DFT results

Within r²SCAN, gallium orthovanadate (GaVO4) (space group I-4) is found to have a main Raman peak position of 279 cm⁻¹, a strongest Raman peak area as % of total spectral area of 30, an absolute Raman efficiency of the dominant peak of 98 ×10⁻⁹ per cm per sr, a total Raman efficiency S_tot of 330 ×10⁻⁹ per cm per sr and an average electronic dielectric constant of 2.79.
CuNbO3 (space group C2/m) was studied in r²SCAN, where its main Raman peak position equals 834 cm⁻¹, its strongest Raman peak area as % of total spectral area equals 41, its absolute Raman efficiency of the dominant peak equals 5300 ×10⁻⁹ per cm per sr, its total Raman efficiency S_tot equals 13000 ×10⁻⁹ per cm per sr and its average electronic dielectric constant equals 5.78.
Within r²SCAN, Nb2O15P4 (space group P21) is found to have a main Raman peak position of 999 cm⁻¹, a strongest Raman peak area as % of total spectral area of 18, an absolute Raman efficiency of the dominant peak of 99 ×10⁻⁹ per cm per sr, a total Raman efficiency S_tot of 540 ×10⁻⁹ per cm per sr and an average electronic dielectric constant of 2.84.
Within r²SCAN, Ag2BGaS4 (space group I-4) is found to have a main Raman peak position of 303 cm⁻¹, a strongest Raman peak area as % of total spectral area of 40, an absolute Raman efficiency of the dominant peak of 1300 ×10⁻⁹ per cm per sr, a total Raman efficiency S_tot of 3300 ×10⁻⁹ per cm per sr and an average electronic dielectric constant of 6.66.